- amorphous SiO2 with 4.1 OH per nm², band of the rock of CH3 bonded to C (mixed with the rock of CH2 bonded to C and O; the 3rd highest in wavenumber of 3 such; one mode per cell) at the reacting site after the step O-H* + SiMe3(OEt) → O-SiMe2(OEt)* + CH4, 1.5 nm² cell: r2SCAN+rVV10 (remark: not checked against measurements; one small patch, and a learned potential made the glass; the product may have lower forms) integrated IR absorption intensity per cell, polarised along the surface normal 0.9 km/mol